DFT results

conversion of adsorbed CH₃C(CH₂)CC(CH₂)CH₃ and adsorbed oxygen into adsorbed CH₃C(CH)CC(CH₂)CH₃ and adsorbed OH on Ru(10-11); RPBE//rev-vdW-DF2 (remark: not checked against measurements); energy of reaction with all species adsorbed separately: 0.15 eV
monoclinic HfO₂, vacancy–indium complex (V_O–In_Hf), 3-fold Hf-coordinated O site, mean distance 2.08 Å, total magnetic moment 1 μB for q = +2 and 0 μB for q = +1; HSE06 (remark: such energies were too low in their lab check); E_em^vert (e⁻ capture, initial q = +2): 4.12 eV
the reaction Al(N(CH3)2)2* + Ta(CH3)3Cl2* → Al(N(CH3)2)2Cl* + Ta(CH3)3Cl* on Al-terminated Al3Ta(110); optB88-vdW//rev-vdW-DF2 (remark: the same calculation in rev-vdW-DF2 missed its lab check; an adsorbed state has a lower form, perhaps behind a barrier; the program warned about an electronic state; a lower minimum lies just before the saddle; the top lies below the separated reactants or products); activation energy E_a (reference: reactants adsorbed separately): -0.52 eV
monoclinic (P21/c) Hf0.5Zr0.5O2 with Al on 6.25% of the cation sites, Ga on 6.25% of the cation sites and compensating vacancies on 3.12% of the O sites, stress-free, one quasi-random Hf14Zr14Al2Ga2O62 cell; LDA (remark: not checked against measurements; the polar phase is strongly distorted); ΔE relative to the polar Pca2_1 phase: -43.8 meV per formula unit
the aqueous half-reaction [MoOCl2(H2O)3] + H⁺ + e⁻ ⇌ [MoCl2(OH)(H2O)3]; LC-ωPBE-D3(BJ)/SMD//B3LYP-D4 with no outer waters (remark: the same calculation in ωB97M-V/SMD missed its lab check; the method's mean absolute error on like measurements is 0.44 V); standard reduction potential vs. SHE: 0.28 V
anatase TiO2 with 2 Te for Ti in 8 formula units, one quasi-random cell, stress-free, space group P-1; r²SCAN+rVV10 (remark: not checked against measurements); shortest unit-cell edge: 3.773 Å; median of the lattice constants a, b and c: 3.864 Å; largest unit cell length: 10.745 Å; V_cell/Z: 38.68 Å3; maximum deviation of the atoms from their ideal crystallographic positions: 0.86 Å
gas-phase reaction InH2Br → InH + HBr; PBE0-D3(BJ); absolute value of the TS imaginary frequency: 801 cm⁻¹; interatomic distance between indium and hydrogen in the transition state, for the bond that breaks: 1.795 Å; interatomic distance between indium and bromine in the transition state, for the bond that breaks: 2.911 Å; transition-state Br-H bond length (bond being formed): 1.847 Å
wurtzite AlN with 33.3% Sc on the cation sublattice, σ = 0, single SQS configuration, Al₃₂Sc₁₆N₄₈; r²SCAN+rVV10; effective coordination number (ECN) of Al: 4.0; mean Al bond length: 1.907 Å; effective coordination number (ECN) of Sc: 4.0; mean Sc bond length: 2.074 Å; effective coordination number (ECN) of N: 3.8; mean N bond length: 1.945 Å
InGaZnO₄ in P2/m, oxygen interstitial, ordered cations, spin moment of 1 μB in the -1 charge state and 0 μB in the -2 charge state; r²SCAN (remark: one charge is never the lowest (negative U); this method missed its lab check); (−/2−) CTL above the VBM: 1.41 eV; (−/2−) CTL below the CBM: 0.38 eV
gaseous Si(nBu)Cl3, name: butyltrichlorosilane; ωB97X-D3(BJ); central atom–ligand distance d(Si–C): 1.843 Å; central atom–ligand distance d(Si–Cl): 2.037 Å; angle subtended at Si by C and Cl: 111 degrees; Cl–Si–Cl angle: 108 degrees
gaseous MoHF3⁻, quartet, anion of: trifluorohydridomolybdenum; ωB97X-D3(BJ); Hirshfeld partial charge on molybdenum: 0.42 e; Hirshfeld partial charge on hydrogen: -0.20 e; Hirshfeld charge per F atom: -0.41 e; Hirshfeld spin population on the Mo atom: 2.65; Hirshfeld spin population on the H atom: 0.04; integrated spin density on each F atom (Hirshfeld partitioning): 0.11
two-atom system of uncharged Mg and Ag in free space, lowest state found, referenced to the free atoms; scalar-relativistic CCSD(T) (remark: not checked against measurements); interaction energy ΔE_int at 1.8 Å: 2.614 eV; interaction energy ΔE_int at 2 Å: 0.617 eV; interaction energy ΔE_int at 2.2 Å: -0.280 eV; interaction energy ΔE_int at 2.4 Å: -0.621 eV